First-principles data

- CoMgLiB₆ [No. 51], spin-orbit: if heavy: anisotropic Eliashberg theory in r2SCAN anisotropic Migdal–Eliashberg critical temperature T_c (r²SCAN, SOC-corrected where applicable) 2.1 K
- FeAl3N4 [P-43m], temperature: 300: Boltzmann equation in r2SCAN mean relative phonon linewidth at 300 K (BTE, r2SCAN) 0.25 %, off-diagonal fraction κ_OD/κ_L at 300 K (BTE, r2SCAN) 0.59 %
- CeHfSbO6 [P312], temperature: 300: r²SCAN (remark: without scattering by spins) LTC in the direction of easiest heat flow at 300 K from the phonon Boltzmann equation at the r2SCAN level 8.04 W/(m·K), direction-averaged phonon thermal conductivity of the isotopically pure crystal at 300 K from the Boltzmann transport equation with r2SCAN 7.28 W/(m·K), r2SCAN phonon thermal conductivity in the a direction at 300 K from Boltzmann transport theory 8.04 W/(m·K), b-axis lattice thermal conductivity at 300 K from the Boltzmann transport equation with r2SCAN 8.04 W/(m·K), phonon thermal conductivity along the c axis at 300 K from r2SCAN Boltzmann transport calculations 5.69 W/(m·K)
- MgMo2O7 [P21]: r²SCAN r2SCAN high-frequency relative permittivity 2.81